Crystal  Space group  Theory  Average distance from the Mg site to its 2 nearest neighbors [Å]
monoclinic H4MgO2Cl2  C2/m, monoclinic  DFT (PBE)  2.037